formula & case & theory & remark & result \\
\hline
unsupported 8-cation-layer slab model of the (01-12) surface of α-Al2O3 (corundum, R-3c) & 4.8 × 4.8 × 13.0 Å cell setting, each surface with 1 × (2 N in place of 3 O) per 24 Å² cell & r2SCAN+rVV10 & not checked against measurements & mean metal–ligand bond distance ⟨d⟩ in metal layer 1 numbered from the surface and averaged over the two faces 1.820 Å; mean metal–ligand bond distance ⟨d⟩ in metal layer 2 numbered from the surface and averaged over the two faces 1.887 Å; mean metal–ligand bond distance ⟨d⟩ in metal layer 3 numbered from the surface and averaged over the two faces 1.909 Å; mean metal–ligand bond distance ⟨d⟩ in metal layer 4 numbered from the surface and averaged over the two faces 1.900 Å \\
unsupported (100) slab of rutile TiO2 (space group P42/mnm) containing 6 cation layers & 2 by 2 cell, each surface having taken up 5 HF for every 54 Å² & r2SCAN+rVV10 & not checked against measurements & mean metal–ligand bond distance ⟨d⟩ in metal layer 1 numbered from the surface and averaged over the two faces 1.917 Å; mean metal–ligand bond distance ⟨d⟩ in metal layer 2 numbered from the surface and averaged over the two faces 1.946 Å; mean metal–ligand bond distance ⟨d⟩ in metal layer 3 numbered from the surface and averaged over the two faces 1.951 Å \\
a free-standing (0001) film of 4 cation layers cut from hexagonal (P-3m1) La2O3 & indexed on a 3.9 × 3.9 × 6.1 Å cell, at -2% biaxial strain, bare & r2SCAN+rVV10 & not checked against measurements & mean metal–ligand bond distance ⟨d⟩ in metal layer 1 numbered from the surface and averaged over the two faces 2.405 Å; mean metal–ligand bond distance ⟨d⟩ in metal layer 2 numbered from the surface and averaged over the two faces 2.429 Å \\
freestanding Hf0.5Zr0.5O2 membrane with (100) faces and 12 cation layers, derived from the tetragonal P42/nmc polymorph & clean slab, Hf and Zr on alternating planes, indexed to a 3.6 × 3.6 × 5.2 Å bulk cell & r2SCAN+rVV10 & not checked against measurements & mean metal–ligand bond distance ⟨d⟩ in metal layer 1 numbered from the surface and averaged over the two faces 2.108 Å; mean metal–ligand bond distance ⟨d⟩ in metal layer 2 numbered from the surface and averaged over the two faces 2.137 Å; mean metal–ligand bond distance ⟨d⟩ in metal layer 3 numbered from the surface and averaged over the two faces 2.111 Å; mean metal–ligand bond distance ⟨d⟩ in metal layer 4 numbered from the surface and averaged over the two faces 2.138 Å; mean metal–ligand bond distance ⟨d⟩ in metal layer 5 numbered from the surface and averaged over the two faces 2.127 Å; mean metal–ligand bond distance ⟨d⟩ in metal layer 6 numbered from the surface and averaged over the two faces 2.139 Å \\